Within HSE06 hybrid DFT, Te8O17F15 (P-1, #2) is found to have a theoretical E_g^dir of 2.91 eV, a theoretical density of 4.49 g/cm^3 and an E_hull (compound itself excluded from the hull) of 26 meV per atom. Within HSE06 hybrid DFT, PbGe2O6 (Pbcn, #60) is found to have a theoretical E_gap of 2.19 eV.